r2SCAN gives orthorhombic Hf3Ru4P4 (space group Immm) a plasma frequency of 3.37 eV, a Fermi velocity v_F (rms) of 4.00 ×10⁵ m/s, a resistivity–mean free path product (ρλ) of 18.7 ×10⁻¹⁶ Ω m², a minimum plasma frequency of 2.29 eV, a largest principal plasma frequency of 3.88 eV and a resistivity × MFP along the best axis of 14.6 ×10⁻¹⁶ Ω m².
r2SCAN predicts that Nb2PtAu (space group I4/mmm) has a plasma frequency of 6.13 eV, a Fermi velocity v_F (rms) of 6.26 ×10⁵ m/s, a resistivity–mean free path product (ρλ) of 8.81 ×10⁻¹⁶ Ω m², a minimum plasma frequency of 5.73 eV, a largest principal plasma frequency of 6.33 eV and a resistivity × MFP along the best axis of 7.90 ×10⁻¹⁶ Ω m².
r2SCAN predicts that SrPd2InSi (space group P4/nmm) has a plasma frequency of 4.90 eV, a Fermi velocity v_F (rms) of 5.81 ×10⁵ m/s, a resistivity–mean free path product (ρλ) of 13.0 ×10⁻¹⁶ Ω m², a minimum plasma frequency of 4.03 eV, a largest principal plasma frequency of 5.29 eV and a resistivity × MFP along the best axis of 11.2 ×10⁻¹⁶ Ω m².
r2SCAN+rVV10 gives monoclinic Y6As3TeSe2 (space group C2/m) a plasma frequency of 4.09 eV, a Fermi velocity v_F (rms) of 6.83 ×10⁵ m/s, a resistivity–mean free path product (ρλ) of 21.0 ×10⁻¹⁶ Ω m², a minimum plasma frequency of 3.59 eV, a largest principal plasma frequency of 4.47 eV and a resistivity × MFP along the best axis of 18.5 ×10⁻¹⁶ Ω m².
r2SCAN gives NiCuZn (space group I4mm) a plasma frequency of 6.45 eV, a Fermi velocity v_F (rms) of 7.34 ×10⁵ m/s, a resistivity–mean free path product (ρλ) of 9.00 ×10⁻¹⁶ Ω m², a minimum plasma frequency of 6.12 eV, a largest principal plasma frequency of 7.07 eV and a resistivity × MFP along the best axis of 8.32 ×10⁻¹⁶ Ω m².
r2SCAN predicts that V5NiPt4 (space group P4/mmm) has a plasma frequency of 4.09 eV, a Fermi velocity v_F (rms) of 3.60 ×10⁵ m/s, a resistivity–mean free path product (ρλ) of 11.8 ×10⁻¹⁶ Ω m², a minimum plasma frequency of 3.92 eV, a largest principal plasma frequency of 4.17 eV and a resistivity × MFP along the best axis of 10.9 ×10⁻¹⁶ Ω m².
r2SCAN gives orthorhombic CuCrVS4 (space group Imma) a plasma frequency of 1.64 eV, a Fermi velocity v_F (rms) of 2.32 ×10⁵ m/s, a resistivity–mean free path product (ρλ) of 45.1 ×10⁻¹⁶ Ω m², a minimum plasma frequency of 1.32 eV, a largest principal plasma frequency of 1.87 eV and a resistivity × MFP along the best axis of 34.9 ×10⁻¹⁶ Ω m².
r2SCAN gives Y2Au4ZnGa3 (space group P-4m2) a plasma frequency of 5.18 eV, a Fermi velocity v_F (rms) of 6.80 ×10⁵ m/s, a resistivity–mean free path product (ρλ) of 13.3 ×10⁻¹⁶ Ω m², a minimum plasma frequency of 4.15 eV, a largest principal plasma frequency of 5.62 eV and a resistivity × MFP along the best axis of 11.2 ×10⁻¹⁶ Ω m².
r2SCAN predicts that tetragonal Ca2Cu3AuGe4 (space group P-4m2) has a plasma frequency of 5.58 eV, a Fermi velocity v_F (rms) of 7.91 ×10⁵ m/s, a resistivity–mean free path product (ρλ) of 12.9 ×10⁻¹⁶ Ω m², a minimum plasma frequency of 4.98 eV, a largest principal plasma frequency of 5.86 eV and a resistivity × MFP along the best axis of 11.8 ×10⁻¹⁶ Ω m².
r2SCAN predicts that orthorhombic Ca2Ag3Al5 (space group Ibam) has a plasma frequency of 4.72 eV, a Fermi velocity v_F (rms) of 6.57 ×10⁵ m/s, a resistivity–mean free path product (ρλ) of 15.5 ×10⁻¹⁶ Ω m², a minimum plasma frequency of 4.60 eV, a largest principal plasma frequency of 4.92 eV and a resistivity × MFP along the best axis of 13.6 ×10⁻¹⁶ Ω m².
r2SCAN+rVV10 predicts that monoclinic Y6SbAs3Se2 (space group C2/m) has a plasma frequency of 4.04 eV, a Fermi velocity v_F (rms) of 7.62 ×10⁵ m/s, a resistivity–mean free path product (ρλ) of 23.5 ×10⁻¹⁶ Ω m², a minimum plasma frequency of 3.87 eV, a largest principal plasma frequency of 4.16 eV and a resistivity × MFP along the best axis of 22.1 ×10⁻¹⁶ Ω m².
r2SCAN gives tetragonal ScZr2Ga2 (space group P4/mbm) a plasma frequency of 2.53 eV, a Fermi velocity v_F (rms) of 2.40 ×10⁵ m/s, a resistivity–mean free path product (ρλ) of 21.7 ×10⁻¹⁶ Ω m², a minimum plasma frequency of 2.46 eV, a largest principal plasma frequency of 2.66 eV and a resistivity × MFP along the best axis of 20.0 ×10⁻¹⁶ Ω m².
r2SCAN gives Ba7Au4P (space group Cm) a plasma frequency of 1.46 eV, a Fermi velocity v_F (rms) of 2.05 ×10⁵ m/s, a resistivity–mean free path product (ρλ) of 50.5 ×10⁻¹⁶ Ω m², a minimum plasma frequency of 1.05 eV, a largest principal plasma frequency of 1.64 eV and a resistivity × MFP along the best axis of 40.7 ×10⁻¹⁶ Ω m².
r2SCAN predicts that orthorhombic InGa2 (space group Cmmm) has a plasma frequency of 9.39 eV, a Fermi velocity v_F (rms) of 13.4 ×10⁵ m/s, a resistivity–mean free path product (ρλ) of 7.88 ×10⁻¹⁶ Ω m², a minimum plasma frequency of 8.73 eV, a largest principal plasma frequency of 9.78 eV and a resistivity × MFP along the best axis of 7.42 ×10⁻¹⁶ Ω m².
r2SCAN gives rhombohedral Zr3Rh4Zn (space group R-3m) a plasma frequency of 4.24 eV, a Fermi velocity v_F (rms) of 3.86 ×10⁵ m/s, a resistivity–mean free path product (ρλ) of 11.2 ×10⁻¹⁶ Ω m², a minimum plasma frequency of 4.14 eV, a largest principal plasma frequency of 4.29 eV and a resistivity × MFP along the best axis of 11.2 ×10⁻¹⁶ Ω m².
r2SCAN predicts that orthorhombic La2CoCuAu (space group Cmcm) has a plasma frequency of 2.68 eV, a Fermi velocity v_F (rms) of 2.83 ×10⁵ m/s, a resistivity–mean free path product (ρλ) of 21.9 ×10⁻¹⁶ Ω m², a minimum plasma frequency of 2.40 eV, a largest principal plasma frequency of 3.07 eV and a resistivity × MFP along the best axis of 17.4 ×10⁻¹⁶ Ω m².
r2SCAN gives tetragonal Zr2PdCu2 (space group P4/mbm) a plasma frequency of 3.64 eV, a Fermi velocity v_F (rms) of 3.20 ×10⁵ m/s, a resistivity–mean free path product (ρλ) of 12.5 ×10⁻¹⁶ Ω m², a minimum plasma frequency of 2.96 eV, a largest principal plasma frequency of 4.70 eV and a resistivity × MFP along the best axis of 7.69 ×10⁻¹⁶ Ω m².
r2SCAN gives BaNi2As4 (space group I4/mmm) a plasma frequency of 3.02 eV, a Fermi velocity v_F (rms) of 4.44 ×10⁵ m/s, a resistivity–mean free path product (ρλ) of 26.2 ×10⁻¹⁶ Ω m², a minimum plasma frequency of 2.51 eV, a largest principal plasma frequency of 3.24 eV and a resistivity × MFP along the best axis of 23.4 ×10⁻¹⁶ Ω m².
r2SCAN predicts that Sc5Cu2 (space group C2/c) has a plasma frequency of 1.44 eV, a Fermi velocity v_F (rms) of 1.49 ×10⁵ m/s, a resistivity–mean free path product (ρλ) of 38.2 ×10⁻¹⁶ Ω m², a minimum plasma frequency of 1.00 eV, a largest principal plasma frequency of 1.90 eV and a resistivity × MFP along the best axis of 22.8 ×10⁻¹⁶ Ω m².
r2SCAN gives orthorhombic MnAl2 (space group Cmmm) a plasma frequency of 3.19 eV, a Fermi velocity v_F (rms) of 4.33 ×10⁵ m/s, a resistivity–mean free path product (ρλ) of 24.1 ×10⁻¹⁶ Ω m², a minimum plasma frequency of 2.20 eV, a largest principal plasma frequency of 3.92 eV and a resistivity × MFP along the best axis of 16.5 ×10⁻¹⁶ Ω m².
r2SCAN predicts that triclinic Ag3ZnIn (space group P-1) has a plasma frequency of 6.63 eV, a Fermi velocity v_F (rms) of 11.7 ×10⁵ m/s, a resistivity–mean free path product (ρλ) of 13.8 ×10⁻¹⁶ Ω m², a minimum plasma frequency of 5.57 eV, a largest principal plasma frequency of 7.20 eV and a resistivity × MFP along the best axis of 11.8 ×10⁻¹⁶ Ω m².
r2SCAN gives orthorhombic Ti2Mn2Sn (space group Cmmm) a plasma frequency of 3.87 eV, a Fermi velocity v_F (rms) of 3.65 ×10⁵ m/s, a resistivity–mean free path product (ρλ) of 13.4 ×10⁻¹⁶ Ω m², a minimum plasma frequency of 3.11 eV, a largest principal plasma frequency of 4.60 eV and a resistivity × MFP along the best axis of 10.7 ×10⁻¹⁶ Ω m².
r2SCAN gives Ba3LaAl8 (space group R3m) a plasma frequency of 4.05 eV, a Fermi velocity v_F (rms) of 6.34 ×10⁵ m/s, a resistivity–mean free path product (ρλ) of 19.9 ×10⁻¹⁶ Ω m², a minimum plasma frequency of 3.69 eV, a largest principal plasma frequency of 4.22 eV and a resistivity × MFP along the best axis of 18.4 ×10⁻¹⁶ Ω m².
r2SCAN gives monoclinic Ni3Rh (space group C2/m) a plasma frequency of 6.07 eV, a Fermi velocity v_F (rms) of 4.00 ×10⁵ m/s, a resistivity–mean free path product (ρλ) of 6.40 ×10⁻¹⁶ Ω m², a minimum plasma frequency of 5.40 eV, a largest principal plasma frequency of 6.64 eV and a resistivity × MFP along the best axis of 5.24 ×10⁻¹⁶ Ω m².